Computed values

We ran HSE06//r²SCAN+rVV10 on the reaction O(surface) + Cl2(g) → 2 Cl(surface) + 1/2 O2(g) on initially clean monoclinic WO3(001) with 2.8 O per nm² each replaced by 2 Cl (1.08 nm² surface cell) (remark: not checked against measurements) and found that its mean ΔE_rxn from zero up to this coverage is 0.54 eV. We ran HSE06//r²SCAN+rVV10 on the reaction H2O(g) → O(surface) + H2(g) on H-terminated 4H-SiC(000-1) (one H per top C atom) after adsorption of 1.0 O per nm² (0.98 nm² surface cell) (remark: r2SCAN+rVV10 missed its lab check on metals; a rebuilt layer, which a real surface needn't reach; on the hexagonally stacked one of this polytype's two terraces) and found that its mean ΔE_rxn from zero up to this coverage is 1.05 eV. We ran rev-vdW-DF2//r²SCAN+rVV10 on the reaction F(g) → F(surface) on F adsorbed on clean Si(111)-2×2 (adatom and rest-atom structure), 11.7 atoms/nm² (1.53 nm² surface cell) (remark: r2SCAN+rVV10 missed its lab check on metals; a rebuilt layer, which a real surface needn't reach) and found that its mean ΔE_rxn from zero up to this coverage is -5.61 eV. When the reaction O(surface) + F2(g) → 2 F(surface) + 1/2 O2(g) on fluorinated monoclinic ZrO2(001) surface bearing 7.5 bridging F/nm², after 0.9 O/nm² were each substituted by 2 F (1.07 nm² surface cell) is calculated with rev-vdW-DF2//r²SCAN+rVV10 (remark: not checked against measurements; a rebuilt layer, which a real surface needn't reach), the mean ΔE_rxn from zero up to this coverage is -4.63 eV. We ran rev-vdW-DF2//r²SCAN+rVV10 on the reaction I(g) → I(surface) on Ru(10-10) surface carrying 4.4 adsorbed iodine atoms per nm², with no termination before adsorption (0.92 nm² surface cell) (remark: r2SCAN+rVV10 missed its lab check; r2SCAN+rVV10's magnetism here may be an artefact) and found that its mean ΔE_rxn from zero up to this coverage is -3.59 eV. When the reaction N(surface) + 1/2 O2(g) → O(surface) + 1/2 N2(g) on initially clean ZrN(100) with 7.2 nm⁻² N exchanged for O (0.84 nm² surface cell) is calculated with RPBE//r²SCAN+rVV10 (remark: not checked against measurements), the mean ΔE_rxn from zero up to this coverage is -1.65 eV. We ran rev-vdW-DF2//r²SCAN+rVV10 on the reaction HF(g) → HF(surface, split or whole) on NH2/NH3-terminated GaN(0001) (3:1, one ligand on every top Ga) after HF adsorption at 5.7 nm⁻² (1.05 nm² surface cell) (remark: not checked against measurements; the polar slab has an unscreened field) and found that its mean ΔE_rxn from zero up to this coverage is -1.34 eV and its mean reaction energy between 3.8 nm⁻² and this coverage is -1.30 eV. We ran rev-vdW-DF2//r²SCAN+rVV10 on the reaction O(g) → O(surface) on Ge(110):H (1 ML H on the top Ge atoms) after adsorption of 17.7 O per nm² (1.36 nm² surface cell) (remark: r2SCAN+rVV10 missed its lab check on metals; a rebuilt layer, which a real surface needn't reach) and found that its mean ΔE_rxn from zero up to this coverage is -5.70 eV.